Calculated properties

Calculations on trigonal ZnMnPb2O2SeS (P3m1) with PBEsol yield a formation energy of -0.86 eV/atom. With LDA, we obtain for tetragonal Pb4SbAsBr2 (I-4m2) a formation energy of -0.44 eV/atom. With HSE06, we obtain for tetragonal Rb2SCl4Br2 (I4/mmm) a formation energy of -0.94 eV/atom. With r2SCAN, we obtain for cubic Lu2Si2O7 (Fd-3m) a formation energy of -3.40 eV/atom.